First-principles data

In experiments on NiAl2O4 (spinel, Fd-3m), the optical gap is 3.34 eV (ceramic, 298 K, direct-transition plot, UV-Vis absorption). According to HSE, NiAl2O4 [Cm] has a calculated VBM–CBM gap of 4.21 eV.

According to r²SCAN, tetragonal SrCu6Si2 [P4/mmm] has a ⟨V_Bader⟩(Sr) of 17.0 Å³, a ⟨V_Bader⟩(Cu) of 13.1 Å³ and a ⟨V_Bader⟩(Si) of 18.4 Å³.

According to HSE, monoclinic NbTcS4 [Pm] has a calculated smallest direct gap of 1.81 eV and a calculated band gap including spin-orbit coupling of 0.93 eV.

At the r²SCAN level, LaTaPt2Sn2 [Pmn21] shows a lanthanum 5d occupation number per atom of 2.3, a lanthanum 5d band centre (filled states only, valence band top at zero) of -2.33 eV, a lanthanum 4f occupation number per atom of 0.2, a lanthanum 4f band centre (filled states only, valence band top at zero) of -2.21 eV, a tantalum 5d occupation number per atom of 3.8 and a tantalum 5d band centre (filled states only, valence band top at zero) of -2.74 eV.

At the r²SCAN level, trigonal SnGeSiO6 [P312] shows an energy spacing of the two uppermost valence bands of 0.09 eV.

At the r2SCAN+rVV10 level, Ag3(CO3)2 [P-1] shows a ∂E_g/∂p of 11.1 meV/GPa, a calculated derivative of the band gap with respect to ln V of -0.36 eV, a calculated change in the smallest direct energy gap per unit volumetric strain of -0.51 eV, a volume dependence of the magnetic moment, ∂ln m/∂ln V of -0.05 and a K of 32.4 GPa.

According to r2SCAN+U, T′-samarium cuprate [I4/mmm] has a ΔE_f of -2.97 eV/atom.

According to r²SCAN, tetragonal Fe3Co2 [I4/mmm] has an imaginary dielectric function ε_2 (interband only) at 3 eV of 18 and an imaginary dielectric function ε_2 (interband only) at 5 eV of 4.8.